compound  functional  remark  distance to the nearest N atom (at the easiest hop's saddle) [Å]  height above the clean surface's outermost atom (at the easiest hop's saddle) [Å]  Bader charge (at the easiest hop's saddle) [e]  magnitude of its Hirshfeld spin moment (at the easiest hop's saddle) [μB]
single Ti adatom on clean TiN(100)  r2SCAN+rVV10  the program warned about an electronic state  1.91  1.74  0.57  0.77